Calculated properties

## TiAs2-type HfSb2, (010) slab, 18.7 Å slab
r2SCAN+SOC results
work function: 4.92 eV